Simulation summary

HSE06 on r2SCAN+rVV10 geometries run on anatase TiO2 with 1 In for Ti and 1 F for O in 16 formula units, lowest arrangement found, stress-free, space group Pmm2 (remark: not checked against measurements) finished: calculated band gap = 3.71 eV
LDA run on P42/nmc Hf₀.₅Zr₀.₅O₂ containing 1.56% uncompensated V_O per O site, in-plane lattice fixed to the polar phase's (111) plane at +2% biaxial strain, most stable orientation of this phase, one Hf₁₆Zr₁₆O₆₃ special quasirandom structure (remark: not checked against measurements; the tetragonal cell is distorted, and is tetragonal only on average) finished: calculated band gap (counting any defect levels) = 1.19 eV
HSE06 on r2SCAN+rVV10 geometries run on polar orthorhombic (Pca21) ZrO2 with La on 6.25% of the cation sites and F on 3.12% of the anion sites, stress-free, one quasi-random Zr30La2O62F2 cell (remark: not checked against measurements) finished: calculated band gap (counting any defect levels) = 5.50 eV
r2SCAN+rVV10 run on Lu-doped tetragonal (P42/nmc) HfO₂ with Lu on 6.25% of cation sites and compensating vacancies on 1.56% of O sites, in-plane lattice fixed to the polar phase's (111) plane at 0% biaxial strain, most stable orientation of this phase, one Hf₃₀Lu₂O₆₃ special quasirandom structure (remark: not checked against measurements) finished: calculated band gap (counting any defect levels) = 4.90 eV
HSE06 on r2SCAN+rVV10 geometries run on Pca2₁ HfO₂ with Si on 6.25% and Sn on 6.25% of the cation sites, stress-free, single Hf₂₈Si₂Sn₂O₆₄ special quasirandom structure, collective polarization reversal through the Pbcm intermediate with oxygen crossing the cation planes (remark: the polar phase is strongly distorted) finished: calculated band gap (at the transition state) = 5.21 eV
HSE06 on r2SCAN+rVV10 geometries run on Pca2₁ HfO₂ with Sr on 6.25% and W on 6.25% of the cation sites, stress-free, one Hf₂₈Sr₂W₂O₆₄ SQS, homogeneous ferroelectric reversal along the tetragonal-mediated path finished: calculated band gap (at the transition state) = 4.19 eV
HSE06 on r2SCAN+rVV10 geometries run on wurtzite AlN with Mg on 16.7% of the cation sites and Zr on 16.7% of the cation sites, (0001) film at -2% biaxial strain, one quasi-random Al32Mg8Zr8N48 cell, uniform polarization reversal through the layered hexagonal structure finished: calculated band gap (at the transition state) = 1.78 eV
HSE06 on r2SCAN+rVV10 geometries run on Pca2₁ ZrO₂ with Sr on 6.25% and Ta on 12.5% of the cation sites, stress-free, one Zr₂₆Ta₄Sr₂O₆₄ SQS, homogeneous ferroelectric reversal along the tetragonal-mediated path (remark: the tetragonal structure is distorted) finished: calculated band gap (at the transition state) = 5.20 eV
HSE06 on r2SCAN+rVV10 geometries run on zinc and molybdenum co-doped ZrO₂, monoclinic P21/c polymorph, 3.12% and 3.12% of cation sites respectively, unstressed, disorder represented by a single Zr₃₀ZnMoO₆₄ quasirandom cell (remark: not checked against measurements) finished: calculated band gap (counting any defect levels) = 3.02 eV
r²SCAN run on calcium and hafnium co-doped AlN, hexagonal BN-like polymorph with planarity enforced, 8.33% and 8.33% of cation sites respectively, wz (0001) in-plane lattice, ε_∥ = +2%, 1 SQS, Al₄₀Ca₄Hf₄N₄₈ (remark: the same calculation in HSE06 missed its lab check) finished: calculated band gap (counting any defect levels) = 2.23 eV
HSE06 on r2SCAN+rVV10 geometries run on wurtzite-type AlN containing 4.17 at.% substitutional arsenic on an anion basis, stress-free Al₄₈N₄₆As₂ supercell, coherent polarization reversal via the layered hexagonal structure finished: calculated band gap (at the transition state) = 3.46 eV
HSE06 on r2SCAN+rVV10 geometries run on w-AlN:Y with Y at 8.33% of cation sites, (0001) film, biaxial strain ε = +3%, one Al₄₄Y₄N₄₈ quasirandom cell, lowest-lying unconstrained +P to −P path found, 48 f.u. finished: calculated band gap (at the transition state) = 4.22 eV
HSE06 on r2SCAN+rVV10 geometries run on Sc+Mo co-substituted HfO₂ with the tetragonal P42/nmc structure (cation-site fractions: 12.5% Sc, 6.25% Mo), unstressed, disorder represented by a single Hf₂₆Sc₄Mo₂O₆₄ quasirandom cell (remark: not checked against measurements; the tetragonal cell is distorted, and is tetragonal only on average) finished: calculated band gap (counting any defect levels) = 3.61 eV
HSE06 on r2SCAN+rVV10 geometries run on tetragonal (P42/nmc) HfO2 with Mg on 6.25% of the cation sites and Ta on 12.5% of the cation sites, stress-free, one quasi-random Hf26Ta4Mg2O64 cell (remark: not checked against measurements; the tetragonal cell is distorted, and is tetragonal only on average) finished: calculated band gap (counting any defect levels) = 5.13 eV
HSE06 run on Ba+Nb co-substituted Hf₀.₅Zr₀.₅O₂ with the tetragonal P42/nmc structure (cation-site fractions: 6.25% Ba, 12.5% Nb), unstressed, disorder represented by a single Hf₁₃Zr₁₃Nb₄Ba₂O₆₄ quasirandom cell (remark: not checked against measurements; the tetragonal cell is distorted, and is tetragonal only on average) finished: calculated band gap (counting any defect levels) = 4.74 eV
DD-PBE0 on r2SCAN+rVV10 geometries run on SrTiO₃ (perovskite, 8 f.u. cell, 4 Ba in place of Sr), one quasi-random cell, (110) film clamped to the lattice of SrRuO3, space group Ama2 (remark: not checked against measurements; functionals give different space groups; for one orientation of the dopants) finished: calculated band gap = 3.41 eV
HSE06 on r2SCAN+rVV10 geometries run on Sr:Hf₀.₅Zr₀.₅O₂ in the antipolar Pbca phase, 3.12 cation% Sr, with compensating V_O on 1.56% of O sites, in-plane lattice fixed to the polar phase's (001) plane at 0% biaxial strain, most stable orientation of this phase, one Zr₁₆Hf₁₅SrO₆₃ special quasirandom structure (remark: not checked against measurements) finished: calculated band gap (counting any defect levels) = 5.57 eV
HSE06 on r2SCAN+rVV10 geometries run on yttrium-doped ZrO₂ in the polar Pca2_1 phase, Y on 12.5% of cation sites with compensating V_O on 3.12% of O sites, (001) film, biaxial strain ε = +2%, one Zr₂₈Y₄O₆₂ quasirandom cell, lowest-lying unconstrained +P to −P path found, 32 f.u. (remark: a more distorted form of the stress-free polar phase is lower) finished: calculated band gap (at the transition state) = 4.87 eV
HSE06 on r2SCAN+rVV10 geometries run on zinc blende ZnO with Mn on 8.33% of the cation sites, stress-free, one quasi-random Zn44Mn4O48 cell (remark: this method missed its lab check; a structure has almost no gap, so the k-mesh may be too coarse) finished: calculated band gap (counting any defect levels) = 1.36 eV
HSE06 on r2SCAN+rVV10 geometries run on Nd-doped tetragonal (P42/nmc) ZrO₂ with Nd on 6.25% of cation sites and compensating vacancies on 1.56% of O sites, in-plane lattice fixed to the polar phase's (001) plane at -2% biaxial strain, most stable orientation of this phase, one Zr₃₀Nd₂O₆₃ special quasirandom structure (remark: not checked against measurements; 4f levels left out) finished: calculated band gap (counting any defect levels) = 5.55 eV
r2SCAN+rVV10 run on antipolar orthorhombic (Pbca) Hf₀.₅Zr₀.₅O₂ co-doped with 6.25 cat.% Sr and 12.5 cat.% Ta, unstressed, disorder represented by a single Hf₁₃Zr₁₃Ta₄Sr₂O₆₄ quasirandom cell (remark: not checked against measurements) finished: calculated band gap (counting any defect levels) = 3.55 eV
LDA run on zinc blende ZnS with Ca on 8.33% of the cation sites, stress-free, one quasi-random Zn44Ca4S48 cell (remark: the same calculation in HSE06 missed its lab check) finished: calculated band gap (counting any defect levels) = 2.14 eV
HSE06 on r2SCAN+rVV10 geometries run on perovskite-type SrTiO₃/SrHfO₃ superlattice with (110) interfaces, 1 + 3 cation layers per period, relaxed at zero stress, P21 (remark: not checked against measurements) finished: calculated band gap = 4.89 eV
HSE06 on r2SCAN+rVV10 geometries run on rock salt GaN with P on 2.08% of the anion sites, stress-free, Ga48PN47 cell (remark: this method missed its lab check) finished: calculated band gap (counting any defect levels) = 1.39 eV
HSE06 on r2SCAN+rVV10 geometries run on 12.5 cat% La-doped polar orthorhombic HfO₂ (Pca21) with charge-compensating vacancies on 3.12% of the oxygen sites and dopants sequentially filling neighboring cation layers perpendicular to the c axis, no external stress, supercell composition Hf₂₈La₄O₆₂ (remark: not checked against measurements; the polar phase is strongly distorted) finished: calculated band gap (counting any defect levels) = 5.34 eV
HSE06 on r2SCAN+rVV10 geometries run on chromium-doped HfO₂ in the polar Pca2_1 phase, Cr on 12.5% of cation sites with compensating V_O on 3.12% of O sites, unstressed, disorder represented by a single Hf₂₈Cr₄O₆₂ quasirandom cell (remark: not checked against measurements) finished: calculated band gap (counting any defect levels) = 3.97 eV
HSE06 on r2SCAN+rVV10 geometries run on Sr+Si co-substituted rocksalt AlN (cation-site fractions: 4.17% Sr, 4.17% Si), unstressed, disorder represented by a single Al₄₄Sr₂Si₂N₄₈ quasirandom cell (remark: this method missed its lab check) finished: calculated band gap (counting any defect levels) = 4.86 eV
HSE06 on r2SCAN+rVV10 geometries run on strontium-doped Hf₀.₅Zr₀.₅O₂ in the polar Pca2_1 phase, Sr on 6.25% of cation sites with compensating V_O on 3.12% of O sites, in-plane lattice fixed to the polar phase's (111) plane at -2% biaxial strain, most stable orientation of this phase, one Hf₁₅Zr₁₅Sr₂O₆₂ special quasirandom structure (remark: not checked against measurements) finished: calculated band gap (counting any defect levels) = 5.35 eV
HSE06 on r2SCAN+rVV10 geometries run on Pca2₁ HfO₂ with Sr on 6.25% and Mo on 6.25% of the cation sites, stress-free, single Hf₂₈Sr₂Mo₂O₆₄ special quasirandom structure, collective polarization reversal through the Pbcm intermediate with oxygen crossing the cation planes finished: calculated band gap (at the transition state) = 3.06 eV
HSE06 on r2SCAN+rVV10 geometries run on aluminum and phosphorus co-doped Hf₀.₅Zr₀.₅O₂, monoclinic P21/c polymorph, 3.12% and 3.12% of cation sites respectively, unstressed, disorder represented by a single Hf₁₅Zr₁₅AlPO₆₄ quasirandom cell (remark: not checked against measurements) finished: calculated band gap (counting any defect levels) = 5.39 eV
HSE06 on r2SCAN+rVV10 geometries run on Pca2₁ HfO₂ with Mg on 3.12% and Mo on 3.12% of the cation sites, unstressed, disorder represented by a single Hf₃₀MgMoO₆₄ quasirandom cell (remark: not checked against measurements) finished: calculated band gap (counting any defect levels) = 2.95 eV
HSE06 on r2SCAN+rVV10 geometries run on polar orthorhombic (Pca21) HfO2 with La on 6.25% of the cation sites and compensating vacancies on 1.56% of the O sites, (001) film at 0% biaxial strain, one quasi-random Hf30La2O63 cell, uniform polarization reversal through the tetragonal structure (remark: the tetragonal structure is distorted) finished: calculated band gap (at the transition state) = 5.19 eV